Crystal  Symmetry  Method  Hole eff. mass (b direction) [m₀]  mh* (11° from a) [m₀]  Hole effective mass at 11 degrees from the direction perpendicular to the ab plane [m₀]
V2Ba2Te2O11  P2_1/m, no. 11  DFT-r2SCAN  2.8  9.7  32